First-principles data

## ferberite (iron tungstate), element: Fe
PBEsol+U+V results
mean U by linear response: 8.07 eV
mean V to the ligands by linear response: 1.18 eV
d share of the valence-band top by PBEsol+U+V: 27 %